Within r²SCAN+rVV10, LiSrF3 (Pnma) is found to have a volume of 11 Å³ per atom.